Simulation summary

tetragonal CdCuKTe2 in I-4m2; r²SCAN+rVV10; density 5.44 g cm⁻³; cohesive energy of the solid 2.87 eV/atom
orthorhombic N3NbO2Ti2 in Cmc2_1; DFT (r2SCAN); density 4.59 g cm⁻³; energy relative to competing phases 8 meV atom⁻¹; cohesive energy of the solid 6.59 eV/atom
BaHgS2 in Cmc21; vdW-DF-cx; density 6.24 g cm⁻³; energy relative to competing phases 28 meV atom⁻¹; vs measured: BaHgS2 (Pmc21): density = 5.92 g/cm³ (measured density)
orthorhombic Ag5MgZn4 in C222_1; DFT (r2SCAN); density 8.56 g cm⁻³; energy relative to competing phases -9 meV atom⁻¹; cohesive energy of the solid 2.29 eV/atom; total density of states (TDOS) at E_F 0.18 per eV per atom
rhombohedral GaH2K2Zn in R3m; DFT (r2SCAN); density 2.74 g cm⁻³; energy relative to competing phases 111 meV atom⁻¹; cohesive energy of the solid 1.94 eV/atom; total density of states (TDOS) at E_F 0.27 per eV per atom
AlTeI in Pnnm; r²SCAN+rVV10; density 4.33 g cm⁻³; energy relative to competing phases 7 meV atom⁻¹; cohesive energy of the solid 3.21 eV/atom
tetragonal BaGa2InTl in I-4m2; DFT (PBEsol); density 7.66 g cm⁻³; total density of states (TDOS) at E_F 0.20 per eV per atom
rhombohedral AsF6K; DFT (r2SCAN); density 3.04 g cm⁻³; energy relative to competing phases 18 meV atom⁻¹